Fe2Ni5 in R-3m, (11-20) surface, 6.1 Å film / GGA-PBEsol / density of states within about 0.2 eV of the Fermi level: 1.295 states/eV per atom / spin polarisation near the Fermi level: -76.48 % / largest spin moment on one atom: 2.986 μB
LaIrSbO in P4/nmm, (100) surface, film 6.3 angstroms in thickness / vdW-DF-C09 (remark: doubtful: it includes the strain energy of another functional's geometry) / surface energy: 1.49 J/m2
Sn<sub>3</sub>TeSe<sub>8</sub> in R-3m, 2D form, 1L / TM (remark: doubtful: it includes the strain energy of another functional's geometry) / energy of formation: -0.30 eV/atom
ordered Sc<sub>0.5</sub>In<sub>0.5</sub>N in Pmc2<sub>1</sub> / r²SCAN / mean electron mass: 0.35 m_e